Within r²SCAN with spin-orbit coupling, LiPmCu<sub>2</sub>As<sub>2</sub> (space group #164) is found to have an electron conductivity effective mass m*<sub>c</sub> (n = 10²⁰ cm⁻³, T = 300 K) of 0.21 m_e and a p-type conductivity mass at 300 K and a doping level of 10²⁰ cm⁻³ of 0.29 m_e.

CaAuBi (space group #186) was studied in DFT-r2SCAN, where its electron conductivity effective mass m*<sub>c</sub> (n = 10²⁰ cm⁻³, T = 300 K) equals 0.21 m_e, its p-type conductivity mass at 300 K and a doping level of 10²⁰ cm⁻³ equals 0.19 m_e, its two-signed Seebeck coefficient at 300 K equals 0 μV/K, its N<sub>v</sub>*K* for electrons (n = 10²⁰ cm⁻³, T = 300 K) equals 7.8 and its p-type Fermi surface complexity factor N<sub>v</sub>*K* at 10²⁰ cm⁻³ and 300 K equals 3.4.

cubic TbH<sub>3</sub> was studied in DFT-r2SCAN (remark: 4f levels left out), where its electron conductivity effective mass m*<sub>c</sub> (n = 10²⁰ cm⁻³, T = 300 K) equals 0.65 m_e, its p-type conductivity mass at 300 K and a doping level of 10²⁰ cm⁻³ equals 0.40 m_e, its N<sub>v</sub>*K* for electrons (n = 10²⁰ cm⁻³, T = 300 K) equals 4.2, its p-type Fermi surface complexity factor N<sub>v</sub>*K* at 10²⁰ cm⁻³ and 300 K equals 2.0 and its thermopower of the undoped material at 300 K agreed on by both scattering models equals 0 μV/K.

Within DFT-r2SCAN, cubic K<sub>2</sub>PdBr<sub>6</sub> (temperature: 300, doping: 20) is found to have an electron conductivity effective mass m*<sub>c</sub> (n = 10²⁰ cm⁻³, T = 300 K) of 0.45 m_e, a N<sub>v</sub>*K* for electrons (n = 10²⁰ cm⁻³, T = 300 K) of 2.6, a doping-optimised n-type power factor along the most favourable axis at 300 K for a 10 fs scattering time of 7.4 μW/(cm K²), a p-type conductivity mass at 300 K and a doping level of 10²⁰ cm⁻³ of 1.27 m_e, a p-type Fermi surface complexity factor N<sub>v</sub>*K* at 10²⁰ cm⁻³ and 300 K of 7.2 and a p-type PF_max (best axis, 300 K, τ = 10 fs) of 29.9 μW/(cm K²).